First-principles data

- NbPtSi (space group Pnma), Zn incorporated on the Pt sublattice (Zn_Pt), 1 in every 8 substituted: PBEsol D(E) averaged from about 0.4 eV below to about 0.4 eV above EF 0.510 states/eV per atom
- SrPd2Sb (space group Pnma): TM (remark: doubtful: it includes the strain energy of another functional's geometry) ΔEf -0.8 eV per atom
- Zr2Pt3Se10 (space group C2/m), two-dimensional (2D) nanosheet, 1-layer slab: HSE06+D3(BJ) (remark: doubtful: it includes the strain energy of another functional's geometry) ΔEf -0.7 eV per atom
- V3Ru5 (space group Pbam), (100) surface, 7.8 Å film: HSE06 (remark: doubtful: it includes the strain energy of another functional's geometry) specific surface energy 3.4 J/m^2